{"formula": "Ga2In2S5Se", "sg": "C2", "case": "under uniaxial strain of -1.5% in the [100] direction", "xc": "SCAN0", "calculated smallest direct gap [eV]": 2.047}